DFT results

With r2SCAN meta-GGA, we obtain for SrHfO₃ [Pnma, orthorhombic] (300 K) a median free path (heat carriers) of 15 nm, a median speed (heat carriers) of 2.7 km/s and a median lifetime (heat carriers) of 6.0 ps.